DFT (PBE) gives a (111) thin film of NiTi2 (about 10 Å thick, with Mo for the outermost Ti) a work function of 4.5 eV.
PBE+D3(BJ) predicts that an ultrathin sheet of α-HfNCl (1 layer) has an average nearest-neighbor distance of 2.287 Å, a geometric thickness (center to center of the outermost atoms) of 5.602 Å, a unit-cell edge length a of 3.484 Å and a lattice parameter b of 4.137 Å.
DFT (r2SCAN) predicts that B2AlAsSb2 in P3m1, #156 has a calculated maximum gap around the Fermi energy of 0.832 eV and a calculated HOMO-LUMO energy gap ΔEHL of 0.832 eV.
DFT (PBEsol) gives SrSnO2 in P2_1/m, #11 a calculated band-gap energy of 1.7 eV.
DFT (LDA) predicts that diamond-cubic Ge has a calculated min. direct gap of 0.301 eV.
PET-OMAD-S (machine-learned potential) predicts that a (11-20)-oriented surface of Cu2AsBr in P3m1, #156 (8.9 Å film) has a surface formation energy of 0.0 J/m^2.
DFT (PBEsol) gives a (010)-oriented surface of Ir3Rh in C2/m, #12 (5.4 Å film) a calculated band-gap energy of 0.0 eV.
r²SCAN+rVV10 predicts that the (110) surface of Ta2W in P4/mmm (9.2 Å film) (remark: doubtful: it includes the strain energy of another functional's geometry) has a surface formation energy of 3.1 J/m^2.
DFT (r2SCAN) gives a (100)-oriented surface of monoclinic TiO (9.7 Å film) (remark: doubtful: it includes the strain energy of another functional's geometry) a surface formation energy of 2.5 J/m^2.
DFT (PBE) gives In3Al2PAs4 in Cm, #8 a volume of 26 Å³/atom.
DFT (PBE) gives Nb4AsP3 in Cc, #9 a unit-cell edge length a of 9.558 Å, a lattice parameter b of 9.557 Å and a c-axis lattice parameter of 6.230 Å.
DFT (r2SCAN) gives a (11-20)-oriented surface of Cd2SSe in R-3m, #166 (7.9 Å film) (remark: doubtful: it includes the strain energy of another functional's geometry) a surface formation energy of 0.6 J/m^2.
DFT (PBEsol) gives a (111)-oriented surface of LuIn3 in Pm-3m, #221 (10.4 Å film) an average nearest-neighbor distance of 3.134 Å, a film thickness (nucleus to nucleus) of 8.220 Å and a shortest interatomic distance of 3.093 Å.
In the lab, Fe0.60Ni0.40 (alloy, Fm-3m) shows a shear modulus of 72 GPa (paramagnetic-state modulus). EAM (force field) predicts that Fe3Ni2 in R-3m, #166 has a Voigt–Reuss–Hill shear modulus of 51.73 GPa, a polycrystalline Young's modulus (Hill) of 139.0 GPa, an elastic stiffness constant C11 of 260.4 GPa, an elastic stiffness constant C12 of 107.6 GPa, an elastic stiffness constant C13 of 75.71 GPa and an elastic stiffness constant C33 of 292.0 GPa.
DFT (PBEsol) gives Li4PCl in R-3m (remark: without LO-TO splitting) a highest Γ-point phonon frequency of 480 cm⁻¹.
DFT (PBEsol) gives a neutral In vacancy (site 1 of 6) in In6GaAs7 in P1 (28-atom cell, from the pure elements) a defect formation energy of 3.2 eV.